Calculated properties

In diffusion by exchange with a vacancy in B₂Zr (P6/mmm, #191) (Zr-site substitutional–vacancy pair, vacancy also on the Zr site) was studied in RPBE on r²SCAN geometries (remark: the same calculation in r2SCAN missed its lab check; may not be converged with the cell's size), where its activation energy of diffusion at a fixed vacancy concentration equals 4.93 eV.
Within RPBE, an As dangling bond (backed by two Ga and one In) near the interface of Al2O3 on In0.5Ga0.5As(110) (1.1 Å into the In0.5Ga0.5As from interface 2, the lower (110) face of In0.5Ga0.5As against Al2O3, total charge 0, reaction: As-H + H2O → As-OH + H2) (remark: one path at one site in one model; an end point may not be fully relaxed; the path dips below its start; not checked against measurements) is found to have a reaction energy (final less initial state) of 0.92 eV.
RuCl₄(ads) → RuCl₃(ads) + Cl(ads) on Ru(0001) at a Cl precoverage of 5.9 nm⁻² (cell cross-section 1.02 nm^2) was studied in harmonic transition-state theory on optB88-vdW//rev-vdW-DF2 (remark: the same calculation in rev-vdW-DF2 missed its lab check on clean surfaces' barriers; the barrier may be too high, as the path starts above the reactants' lowest state; any barrier to entering the layer is left out; only an estimate, as no saddle converged; may be too fast, as any rise to the separated fragments isn't counted), where its log10 of the reaction probability per collision from the gas (300 °C, if the layer doesn't block it) equals 0.0.
Within ωB97X-D3(BJ), the transition state of the gas-phase protolysis WH2Br3 + H2 → WH3Br2 + HBr (doublet path) is found to have a H-Br distance (forming bond) of 1.47 Å and a H-Br Mayer bond order (forming bond) of 0.81.